As$_9$F (R3, rhombohedral) by r2SCAN+rVV10 -> bulk modulus 13 GPa
LaCo$_2$AlO$_5$ (P$\bar{1}$, triclinic) by HSE06 -> volume per atom 11 Å³ per atom
Sr$_2$Y$_2$O$_5$ (Pbam, orthorhombic) by r2SCAN -> E$_{form}$ -3.4 eV/atom
Mn$_4$GeSe$_2$ (I4/mmm, tetragonal) by r2SCAN -> volume per atom 22 Å³ per atom
TaFe$_2$As$_3$ (P6$_3$/mmc, hexagonal) by r2SCAN+rVV10 -> mass density 9.05 g/cm³, formation energy with respect to competing phases 100 meV/atom, cohesive energy 4.79 eV/atom, N(E$_F$) 0.45 per eV per atom
RbThTiS$_4$ (P4/nmm, tetragonal) by HSE06 -> highest magnetic moment on any atom 0.75 μB, μ$_{0M}$ 0.00 T, ferromagnetic stabilization energy relative to the lowest competing magnetic order -18 meV per magnetic atom
YNiTiS$_5$ (R3, rhombohedral) by r2SCAN+rVV10 (remark: the magnetic order is undecided) -> highest magnetic moment on any atom 0.79 μB, μ$_{0M}$ 0.01 T, absolute value of the spin polarization at E$_F$ 19 %, ferromagnetic stabilization energy relative to the lowest competing magnetic order 0.0 meV per magnetic atom
Bi$_2$ZrSnS$_6$ (Cm, monoclinic) by r2SCAN+rVV10 -> mass density 5.26 g/cm³, formation energy with respect to competing phases 39 meV/atom, cohesive energy 4.14 eV/atom